First-principles data

Task: estimate the r2SCAN+rVV10 result for ferroelectric HfO2 (space group Pca2_1) with lanthanum on 12.5% of the cation sites filling contiguous a-normal cation layers in succession and compensated by vacancies on 3.12% of the oxygen sites (stress-free, Hf28La4O62 cell, uniform polarization reversal with oxygen crossing the cation planes, through Pbcm) (remark: includes an atom's hop to another site).
Answer: mean anion displacement relative to the cations 0.683 angstrom and effective anion charge averaged over the switching path -2.02 e

Q: What does HISS give for Au on Si's site next to S on Si's site in diamond cubic Si [Fd-3m] (net spin 2 μB at charge +1 and 1 μB at charge 0) (remark: the spin is unsure; such barriers missed their lab check, and real ones can be far lower)?
A: The ΔE_b for e⁻ capture (Marcus), initial charge state +1 is 0.43 eV and the activation barrier for capture of a hole at charge 0, Marcus model is 0.38 eV.